PET-OMat-S (machine-learned potential) gives TiMn₅Sn₂ (space group Amm2) (biaxially strained by -1.5% in the (100) plane) a strain energy of 4.396 meV/atom and a half-trace of the in-plane stress tensor (compression negative) of -3.358 GPa.